r2SCAN+rVV10 on rescaled rev-vdW-DF2 geometries run on Si substituting for one Rh atom at a depth of 5.2 Å in Rh(110) (remark: the same calculation in rev-vdW-DF2 missed its lab check on pure metals) finished: substitutional energy of Si at the Rh site (μ_Si and μ_Rh from the pure solids) = -1.46 eV
rev-vdW-DF2 run on Sn in place of one Ru atom 4.3 Å below the Al-terminated RuAl(100) surface (remark: this method missed its lab check on pure metals) finished: ΔE_sub for host + α-Sn(s) → Sn-substituted host + Ru(s) = 1.22 eV
BEEF-vdW on rescaled rev-vdW-DF2 geometries run on Br in place of one Ru atom 2.3 Å below the stepped Ru(10-15) surface (remark: the same calculation in rev-vdW-DF2 missed its lab check on pure metals; metastable, as the impurity lies over 1 eV lower away from the site) finished: substitutional formation energy E_f (μ_Br from gaseous HBr minus 1/2 H2, μ_Ru from bulk solid Ru) = 4.09 eV, E_segr from a like site at 3.9 Å depth to this site (negative if exothermic) = -0.19 eV
rev-vdW-DF2 run on substitutional Pt on one Si site 3.1 Å below the Si-terminated C54-TiSi2(111) surface, lattice parameters a < b < c (remark: this method missed its lab check on pure metals; the clean surface is partly reconstructed) finished: substitutional energy of Pt at the Si site (μ_Pt and μ_Si from the pure solids) = 0.07 eV, E_segr from a like site at 4.4 Å depth to this site (negative if exothermic) = -0.25 eV
BEEF-vdW on rescaled rev-vdW-DF2 geometries run on Ni/Si-terminated NiSi(010) with one Si atom 5.0 Å below the surface replaced by P, indexed with b < a < c (remark: the same calculation in rev-vdW-DF2 missed its lab check on pure metals) finished: E_form(P_Si) with respect to PH3(g) − 3/2 H2(g) and solid Si = -0.02 eV
RPBE on rescaled rev-vdW-DF2 geometries run on Mn in place of one Ir atom 1.8 Å below the Ir(100) surface (remark: the same calculation in rev-vdW-DF2 missed its lab check on pure metals; the real surface reconstructs, unlike this one) finished: substitutional incorporation energy of an isolated Mn atom, with the displaced Ir placed in solid Ir = -4.03 eV, E_segr from a like site at 3.8 Å depth to this site (negative if exothermic) = -0.22 eV
rev-vdW-DF2 run on Pt_Mo defect 1.1 Å beneath the Si-terminated surface of tetragonal MoSi2(112) (remark: this method missed its lab check on pure metals) finished: substitutional energy of Pt at the Mo site (μ_Pt and μ_Mo from the pure solids) = 0.30 eV, E_segr from a like site at 5.0 Å depth to this site (negative if exothermic) = -0.99 eV
rev-vdW-DF2 run on single Ge_Si defect 2.5 Å beneath the Si-terminated t-WSi2(112) surface (remark: this method missed its lab check on pure metals) finished: substitutional energy of Ge at the Si site (μ_Ge and μ_Si from the pure solids) = 0.77 eV, E_segr from a like site at 4.4 Å depth to this site (negative if exothermic) = 0.12 eV
BEEF-vdW on rescaled rev-vdW-DF2 geometries run on Ta in place of one Si atom 4.5 Å below the Si-terminated IrSi(011) surface, axes b < a < c (remark: the same calculation in rev-vdW-DF2 missed its lab check on pure metals; a whole plane shifted sideways, so it may depend on the slab's size) finished: substitutional energy of Ta at the Si site (μ_Ta and μ_Si from the pure solids) = 1.10 eV
RPBE on rescaled rev-vdW-DF2 geometries run on O in place of one Ir atom 0.3 Å below the Al/Ir-terminated IrAl(110) surface, O relaxes off the site (remark: the same calculation in rev-vdW-DF2 missed its lab check on pure metals; metastable, as the impurity lies lower away from the site) finished: reaction energy for substituting O for Ir, consuming H2O(g) and releasing H2(g) and Ir(s) = 1.60 eV, E_segr from a like site at 4.4 Å depth to this site (negative if exothermic) = -1.18 eV
RPBE on rescaled rev-vdW-DF2 geometries run on Co/Si-terminated CoSi(100) with one Si atom 0.6 Å below the surface replaced by W (remark: the same calculation in rev-vdW-DF2 missed its lab check on pure metals; the clean slab may be magnetic) finished: substitutional energy of W at the Si site (μ_W and μ_Si from the pure solids) = 1.74 eV
BEEF-vdW on rescaled rev-vdW-DF2 geometries run on substitutional C atom in the top layer of Mo(111), C shifts off the site during geometry optimization (remark: the same calculation in rev-vdW-DF2 missed its lab check on pure metals) finished: E_sub (C from CH4(g) − 2 H2(g), Mo to Mo(s)) = 1.64 eV, E_segr from a like site at 5.2 Å depth to this site (negative if exothermic) = -2.37 eV